Computed values

SiF4 adsorbate on a hydroxylated monoclinic ZrO2(-111) surface with a bridging OH coverage of 4.5 per nm², 0.75 intact molecules per nm² by r²SCAN+rVV10 (remark: a bond of the surface opens) -> length of the shortest adsorbate-to-surface F-Zr bond 2.20 Å, length of the shortest adsorbate-to-surface Si-O bond 1.78 Å, minimum H-bond length, surface O-H···F (H···acceptor distance) 1.67 Å, largest change in Si-F bond length on adsorption 0.211 Å